Simulation summary

| formula | space group | case | method | remark | result |
|---|---|---|---|---|---|
| one F atom replacing one O atom in a-InGaZnO4 at a reduced density of 5.53 g/cm³ | - | at an O site originally bonded to Ga at 1.87 Å, In at 2.11 Å, In at 2.24 Å, In at 2.42 Å, Fermi level at the conduction band minimum, against ½F2 and ½O2 | HSE06 (relaxed in HSE06) | a learned potential made the glass; not checked against measurements; one site in one model; includes a lasting rearrangement of the glass | defect formation energy E^f[X^q] for q = +1 -0.80 eV; defect formation energy E^f[X^q] for q = -1 1.01 eV |
| RuO(OH)* + H* → RuO* + H2O* step on the (0001) surface of Ru | - | - | harmonic transition-state theory on rev-vdW-DF2 | this method missed its lab check on barriers; the saddle is only one stage's, and another may be higher; DFT didn't follow the whole path; the saddle is mainly another motion than the bond's breaking | log10 of the forward rate constant in s⁻¹ at 200 °C, per site at unit coverages 0.2; log10 of the forward rate constant in s⁻¹ at 300 °C, per site at unit coverages 2.6; log10 of the forward rate constant in s⁻¹ at 400 °C, per site at unit coverages 4.3; log10 of the reverse rate constant in s⁻¹ at 300 °C, per site at unit coverages 8.6 |
| gas-phase dissociation AsH2(OtBu)⁻ → AsH(OtBu) + H⁻ | - | - | ωB97M-V//ωB97X-D3(BJ) | not checked against measurements; the ion is at best metastable | fragmentation energy at 0 K 1.84 eV |
| uncovered (110) face of tungsten | - | surface W atom (bonded to 10 W, and to Mo and Cl of the adsorbate; 0.1 Å below the adsorbate-free surface's top heavy atom) beside the adsorbed product of the step MoO2Cl2 → MoOCl2* + O*, coverage 0.88 per nm² | r2SCAN on r2SCAN+rVV10 geometries | the product may have lower forms | ground-state Bader charge of W 0.11 e; W Bader charge (core-hole state, incl. hole charge) -0.49 e |
| an O vacancy near the interface of amorphous SiO2 on amorphous InGaZnO4 (model 2) | - | 2.1 Å into the amorphous InGaZnO4 from interface 2, total charge +1, reaction: H in the O vacancy → the vacancy + H on a nearby anion | HISS | one path at one site in one model; an end point may not be fully relaxed; may include a change elsewhere in the stack; the path dips below its start; the reactants have a lower arrangement; the end differs between HSE06 and r2SCAN; not checked against measurements | reaction energy, ΔE -0.68 eV |
| the aqueous cleavage of the In-N bond of In(OH)F(H2O)-NHIn(OH)2(H2O) (a cluster model of InN) by acid hydrolysis with H3O⁺ | - | 3 further explicit waters, etchant at 1 mol/L, hydrolysis | ωB97M-V/SMD//B3LYP-D4 | this method missed its lab check; includes the metal's uptake of water; the metal may hold too few waters; forms with a further bridge, which can be much lower, were left out | Gibbs free energy of the reactant complex relative to the separated reactants at 25 °C -67.8 kJ/mol; Gibbs energy of the transition state relative to the separated reactants (In-N breaks and 2 H transfers, 25 °C) 7.9 kJ/mol; relative Gibbs energy of the post-reaction complex (25 °C, separated reactants as zero) -55.7 kJ/mol |
| gas-phase reaction Al(C2H5)3 → AlH(C2H5)2 + C2H4 | - | - | rev-vdW-DF2//PBE0-D3(BJ) | the same calculation in ωB97M-V missed its lab check on main-group barriers; the saddle lies below the separated products | ΔH‡ at 298 K for one step 100.7 kJ/mol |
| Ir | Fm-3m | S trapped at a vacancy, S next to 8 Ir, including the vacancy's formation, S taken from H2S with release of H2 | r2SCAN+rVV10 on rescaled r2SCAN geometries | not checked against measurements | solution energy without ZPE correction 2.57 eV; energy of solution corrected for zero-point vibrations using r2SCAN frequencies 2.48 eV |
| cubic diamond (carbon) | - | pair made of a hydrogen interstitial defect and a silicon substitutional, charge +1, C1 symmetry, local vibrational mode: the 2nd highest of 2 | RPBE at r2SCAN's lattice | - | ω_harm (96-site cell, 1 k-point) 1794 cm-1 |
| Ag at the Σ7(111) twist GB in fcc Cu | - | most stable site, one solute atom per 1.16 nm² | DFT-r2SCAN | - | nearest Cu neighbor distance of the Ag solute 2.43 Å; Bader charge of the Ag solute -0.13 e; Voronoi cell volume of the Ag solute 13.1 Å³ |
| alpha-Al2O3 | R-3c | P migration by the interstitial mechanism, path: the lowest for long-range travel, charge -1 | DFT-HSE06 | a rival form or path lies close; not checked against measurements | pressure derivative of the migration barrier, dE_m/dP 6.2 Å³; biaxial strain sensitivity of the activation energy for migration, (001) plane, tension positive 53 meV/%; minimum strain derivative of the migration barrier over orientations, uniaxial stress along [100] (tensile strain positive) -18 meV/%; upper limit over orientations of the slope of hopping barrier versus tensile strain, uniaxial loading along [100] 56 meV/% |
| clean (111) facet of Pt | - | reaction Hf(NMe2)4 → C8H23HfN4* + H* (by C-H scission; Hf(NMe2)4 = tetrakis(dimethylamido)hafnium) at a full inhibitor layer of trimethoxy(propyl)silane (bound by Si(nPr)(OMe)3 → SiC6H15O3* + ½ H2; 1.8 per nm²), 1.67 nm² cell, gas at 10 Pa | transition-state theory on optB88-vdW//r2SCAN+rVV10 | not checked against measurements; with estimated vibrations | activation energy of the reaction from the adsorbed state, from the local Arrhenius slope at 250 °C 0.67 eV; log10[k(250 °C)/s⁻¹] for the adsorbed precursor state reacting 6.6; log kb (base 10, backward reaction, s⁻¹) at 250 °C 2.1; log10 of the reactive sticking coefficient at 250 °C -6.0 |
| Si-N cleavage reaction in silicon nitride wet etching by aqueous OH⁻ (model cluster Si(OH)3-N(SiH3)2) | - | 3 further explicit waters, etchant at 1 mol/L, an alternative to the lowest path found, associative path | ωB97M-V/SMD//B3LYP-D4 | this method missed its lab check; ωB97M-V's Si-N barriers are far below those from measured etch rates | free energy of activation ΔG_act (25 °C, max. rise from reactants or any prior minimum) 79.9 kJ/mol |
| gaseous MnI(CO)⁺ | - | cation of: carbonyliodomanganese | ωB97M-V//ωB97X-D3(BJ) | - | GS spin multiplicity 6 |
| Si–Si cleavage step in silicon wet etching by aqueous HF with H3O⁺ (cluster model Si(OH)3-SiH3) | - | 3 further explicit waters, etchant at 1 mol/L, its parts already together, associative path | r2SCAN-D4/SMD//B3LYP-D4 | this method missed its lab check | free energy of activation ΔG_act (25 °C, max. rise from reactants or any prior minimum) 98.8 kJ/mol; log10 of the Eyring rate constant per bond (s⁻¹) at 25 °C and 1 M preassociated etchant -4.5 |
| Si DB with three C nearest neighbours near the interface of SiO2/4H-SiC, polar faces | - | 0.8 Å into the 4H-SiC from interface 1, the Si face, (0001), of 4H-SiC against SiO2, total charge 0, reaction: Si-H + NH3 → Si-NH2 + H2 | HISS | one path at one site in one model; the bonds that change differ from those named; not checked against measurements | IS energy vs. isolated neutral passivated site + NH3(g) 0.44 eV; final-state energy relative to the isolated neutral passivated site and gas-phase NH3 0.67 eV |
| CHC* → CH* + C* on O/Mo(110) (O precoverage = 6.2 nm⁻²) | - | 1.12 nm² cell | harmonic transition-state theory on rev-vdW-DF2 | this method missed its lab check on clean surfaces' barriers | log₁₀ of the forward rate constant kf (s⁻¹) at 200 °C -0.5; log₁₀ of the forward rate constant kf (s⁻¹) at 300 °C 1.9; log₁₀ of the forward rate constant kf (s⁻¹) at 400 °C 3.6 |
| Cu on the Si site at the coincidence interface between tetragonal MoSi2(110) and Ti-terminated TiN(111) | - | one solute atom per 0.71 nm², matched at 4:9 surface cells, rotated by 0.1°, TiN strained by 0.9% and 0.6% | DFT-PBEsol | not checked against measurements; an idealized interface, with no sites tried inside the TiN | segregation energy at the most stable site, relative to a substitutional site in bulk MoSi2 (negative = favorable segregation) -0.57 eV |
| wurtzite AlN with 4.17% B on the cation sublattice | - | (0001) film at -3% biaxial strain, one quasi-random Al46B2N48 cell | DFT (LDA) | the same calculation in r2SCAN+rVV10 missed its lab check | squared thickness-mode coupling factor k_t² 3.0 % |
| interstitial H near the interface of amorphous HfO2 on monolayer WSe2 | - | 6.7 Å into the amorphous HfO2 from interface 2, bonded to 1 O at charge +1, bonded to 2 Hf at charge -1 | TASK | one site in one model; the same calculation in HSE06 missed its lab check | +1/-1 transition energy above the valence-band top of single-layer WSe2 1.22 eV |
| elementary step Ti(CH3)Cl3* + * → TiCl3* + CH3* on Si-terminated TiSi2(111) in the C54 phase | - | - | harmonic transition-state theory on optB88-vdW//rev-vdW-DF2 | the same calculation in rev-vdW-DF2 missed its lab check on barriers; the surface itself rearranges | log₁₀ of the forward rate constant kf (s⁻¹) at 200 °C 10.3; log₁₀ of the forward rate constant kf (s⁻¹) at 300 °C 10.7; log₁₀ of the forward rate constant kf (s⁻¹) at 400 °C 11.0; log10 of the reverse rate constant in s⁻¹ at 300 °C, per site at unit coverages 7.4; log10 of the reaction probability per gas-surface collision at 300 °C 0.0 |
| (11-24) TB in TaN (WC structure) | - | - | DFT-r2SCAN | - | shortest N-N contact 2.64 Å; minimum N-Ta internuclear distance 1.99 Å; shortest Ta-Ta contact 2.78 Å |
| zincblende SiGe | F-43m | nitrogen-for-silicon substitution, an ordered alloy, charge 0, spin 1/2, about Td symmetry, nucleus: Ge with 4 Si at 2.40 to 2.41 Å, 7.05 Å from the atom with the most spin, mean of 12 alike | DFT-HSE06 | - | net unpaired spin inside the atomic Voronoi polyhedron 0.001 electrons; s-projected spin magnetization within the atom's PAW sphere 0.001 electrons |
| cubic NiAl (nickel monoaluminide) | Pm-3m | surface step running in the [011] direction on the (100) facet with aluminum termination, unreconstructed, one layer high, from the vicinal (2 -1 1) surface with terraces 4.0 Å wide, lowest-energy edge termination in PBEsol at midway chemical potentials, whose least coordinated atom is Al with 6 neighbours, stoichiometric | LDA on rescaled PBEsol geometries | rough, as it depends on the slab's thickness; such dipoles came out smaller than the few measured ones | step dipole per period along the edge (positive values lower the work function) 0.006 D |